First-principles data

| compound | space group | functional | remark | result |
|---|---|---|---|---|
| Rb2Zn2AsSb | P-6m2 | GAM | - | Voigt–Reuss–Hill shear modulus 14.83 GPa; isotropic Young's modulus in the Voigt–Reuss–Hill (VRH) scheme 36.38 GPa; C11 58.71 GPa; C12 18.94 GPa; C13 5.97 GPa; C33 33.04 GPa |
| Sn6SiS8 | F-43m | rVV10 | - | Voigt–Reuss–Hill shear modulus 8.56 GPa; isotropic Young's modulus in the Voigt–Reuss–Hill (VRH) scheme 21.28 GPa; C11 21.81 GPa; C12 9.82 GPa; C44 10.86 GPa; highest Γ-point phonon frequency of the simulation cell 510.5 cm^-1 |
| Sr2AlNbO6 | P4/mmm | DFT (PBEsol) | - | Voigt–Reuss–Hill shear modulus 114.0 GPa; isotropic Young's modulus in the Voigt–Reuss–Hill (VRH) scheme 281.4 GPa; Poisson's ratio (Hill) 0.235; longitudinal sound velocity vl (polycrystalline) 7.773 km s⁻¹; transverse sound velocity vt of the polycrystalline aggregate 4.577 km s⁻¹ |
| CaInGeH | P3m1 | SevenNet-l3i5 (machine-learned potential) | doubtful: it relaxed to a cell whose proportions differ from the given one's by over 8% | Voigt–Reuss–Hill shear modulus 13.50 GPa; isotropic Young's modulus in the Voigt–Reuss–Hill (VRH) scheme 36.56 GPa; C11 74.98 GPa; C12 35.66 GPa; C13 30.06 GPa; C33 47.31 GPa |
| Sr3Ag2Cd2P4 | P-3m1 | PET-OMat-S (machine-learned potential) | - | Voigt–Reuss–Hill shear modulus 32.67 GPa; isotropic Young's modulus in the Voigt–Reuss–Hill (VRH) scheme 81.82 GPa; C11 115.8 GPa; C12 39.20 GPa; C13 29.59 GPa; C33 78.60 GPa |
| NaAsSe2 | R-3m | DFT (PBEsol) | - | Voigt–Reuss–Hill shear modulus 27.58 GPa; isotropic Young's modulus in the Voigt–Reuss–Hill (VRH) scheme 68.82 GPa; C11 96.59 GPa; C12 24.17 GPa; C13 26.55 GPa |
| Cs4Ag2TaNbSe8 | F222 | PET-MAD-S 1.6 (machine-learned potential) | - | Voigt–Reuss–Hill shear modulus 8.47 GPa; isotropic Young's modulus in the Voigt–Reuss–Hill (VRH) scheme 21.51 GPa; highest Γ-point phonon frequency of the simulation cell 307.6 cm^-1; enthalpy of mixing ΔH_mix from the Fddd end members Cs2AgNbSe4 and Cs2AgTaSe4 -0.039 meV atom⁻¹; Poisson's ratio (Hill) 0.270; longitudinal sound velocity vl (polycrystalline) 2.367 km s⁻¹ |
| Ca2AgAu4Sb3 | P-4m2 | PET-MAD-S 1.6 (machine-learned potential) | - | Voigt–Reuss–Hill shear modulus 14.33 GPa; isotropic Young's modulus in the Voigt–Reuss–Hill (VRH) scheme 40.20 GPa; C11 91.97 GPa; C12 42.26 GPa; C13 62.05 GPa; C33 121.3 GPa |
| Ag2SnS2Te | Cmc21 | SevenNet-0+D3(BJ) (machine-learned potential) | - | Voigt–Reuss–Hill shear modulus 4.27 GPa; isotropic Young's modulus in the Voigt–Reuss–Hill (VRH) scheme 12.45 GPa; highest Γ-point phonon frequency of the simulation cell 315.2 cm^-1; Poisson's ratio (Hill) 0.459; longitudinal sound velocity vl (polycrystalline) 3.238 km s⁻¹; transverse sound velocity vt of the polycrystalline aggregate 0.887 km s⁻¹ |
| InGaAl3P5 | Imm2 | MACE-MPA-0+D3(BJ) (machine-learned potential) | - | Voigt–Reuss–Hill shear modulus 40.18 GPa; isotropic Young's modulus in the Voigt–Reuss–Hill (VRH) scheme 105.2 GPa; Poisson's ratio (Hill) 0.309; estimated Vickers hardness (empirical correlation) 6.068 GPa; longitudinal sound velocity vl (polycrystalline) 6.659 km s⁻¹; transverse sound velocity vt of the polycrystalline aggregate 3.498 km s⁻¹ |
| Na2SrBiF | P4/mmm | DFT (PBEsol) | - | Voigt–Reuss–Hill shear modulus 25.45 GPa; isotropic Young's modulus in the Voigt–Reuss–Hill (VRH) scheme 61.11 GPa; C11 67.74 GPa; C12 19.89 GPa; C13 15.04 GPa |
| ordered Hf0.5Ti0.5Ni3 | P-6m2 | HSE06 hybrid DFT | - | Voigt–Reuss–Hill shear modulus 83.81 GPa; isotropic Young's modulus in the Voigt–Reuss–Hill (VRH) scheme 220.9 GPa; C11 340.6 GPa; C12 139.4 GPa; C13 122.8 GPa; C33 365.9 GPa |
| zircon-type ScVO4 | I41/amd | PET-OMAD-S (machine-learned potential) | - | Voigt–Reuss–Hill shear modulus 43.62 GPa; isotropic Young's modulus in the Voigt–Reuss–Hill (VRH) scheme 119.5 GPa; C11 256.7 GPa; C12 77.52 GPa; C13 103.0 GPa; C33 300.4 GPa |
| TiNbRu2 | Cmcm | DFT (PBEsol) | - | Voigt–Reuss–Hill shear modulus 67.01 GPa; isotropic Young's modulus in the Voigt–Reuss–Hill (VRH) scheme 184.2 GPa; Poisson's ratio (Hill) 0.374; longitudinal sound velocity vl (polycrystalline) 5.894 km s⁻¹; transverse sound velocity vt of the polycrystalline aggregate 2.641 km s⁻¹; Debye temperature from elastic constants 361.1 K |
| Sc2Co2MnFeGe4 | C222 | MACE-MPA-0 (machine-learned potential) | not the ground state | Voigt–Reuss–Hill shear modulus 50.27 GPa; isotropic Young's modulus in the Voigt–Reuss–Hill (VRH) scheme 131.9 GPa; highest Γ-point phonon frequency of the simulation cell 291.7 cm^-1; enthalpy of mixing ΔH_mix from the I-4m2 end members ScCoFeGe2 and ScCoMnGe2 7.550 meV atom⁻¹; Poisson's ratio (Hill) 0.311; longitudinal sound velocity vl (polycrystalline) 5.234 km s⁻¹ |
| Rb3K2AgBi2 | R-3m | DFT (PBEsol) | - | Voigt–Reuss–Hill shear modulus 6.41 GPa; isotropic Young's modulus in the Voigt–Reuss–Hill (VRH) scheme 16.71 GPa; C11 27.84 GPa; C12 10.56 GPa; C13 3.85 GPa; C33 34.74 GPa |
| Mg4Au2In | R-3m | PET-MAD-S 1.6 (machine-learned potential) | - | Voigt–Reuss–Hill shear modulus 19.26 GPa; isotropic Young's modulus in the Voigt–Reuss–Hill (VRH) scheme 52.42 GPa; C11 100.2 GPa; C12 62.75 GPa; C13 38.39 GPa; C33 90.55 GPa |
| Sc3ZnGa2 | P4/mmm | PET-OMat-S (machine-learned potential) | - | Voigt–Reuss–Hill shear modulus 33.88 GPa; isotropic Young's modulus in the Voigt–Reuss–Hill (VRH) scheme 88.35 GPa; C11 87.79 GPa; C12 66.92 GPa; C13 69.38 GPa; C33 89.00 GPa |
| K2Mg2PSb | P4mm | DFT (PBEsol) | - | Voigt–Reuss–Hill shear modulus 18.05 GPa; isotropic Young's modulus in the Voigt–Reuss–Hill (VRH) scheme 44.30 GPa; C11 65.06 GPa; C12 7.93 GPa; C13 15.14 GPa |
| Ag2CdSiSe3Te | Cm | SOGGA | - | Voigt–Reuss–Hill shear modulus 14.40 GPa; isotropic Young's modulus in the Voigt–Reuss–Hill (VRH) scheme 39.41 GPa; Poisson's ratio (Hill) 0.368; longitudinal sound velocity vl (polycrystalline) 3.456 km s⁻¹; transverse sound velocity vt of the polycrystalline aggregate 1.579 km s⁻¹ |
| ordered BBr0.5I2.5 | Pm | PET-OMat-S+D3(BJ) (machine-learned potential) | - | Voigt–Reuss–Hill shear modulus 4.37 GPa; isotropic Young's modulus in the Voigt–Reuss–Hill (VRH) scheme 10.59 GPa; Poisson's ratio (Hill) 0.211 |
| Y3Sc2GaN6 | P4/mmm | PET-MAD-S 1.6 (machine-learned potential) | - | Voigt–Reuss–Hill shear modulus 125.1 GPa; isotropic Young's modulus in the Voigt–Reuss–Hill (VRH) scheme 298.8 GPa; C11 336.6 GPa; C12 73.51 GPa; C13 84.11 GPa; C33 309.8 GPa |
| ordered Sr0.75Ca0.25O2 | P2 | SevenNet-0 (machine-learned potential) | - | Voigt–Reuss–Hill shear modulus 32.19 GPa; isotropic Young's modulus in the Voigt–Reuss–Hill (VRH) scheme 85.25 GPa; highest Γ-point phonon frequency of the simulation cell 867.1 cm^-1; enthalpy of mixing ΔH_mix from the C2/c end members SrO2 and CaO2 7.497 meV atom⁻¹; Poisson's ratio (Hill) 0.324; longitudinal sound velocity vl (polycrystalline) 5.537 km s⁻¹ |
| YCdInO4 | R3m | DFT (PBEsol) | - | Voigt–Reuss–Hill shear modulus 27.46 GPa; isotropic Young's modulus in the Voigt–Reuss–Hill (VRH) scheme 76.94 GPa; C11 187.5 GPa; C12 149.3 GPa; C13 79.10 GPa |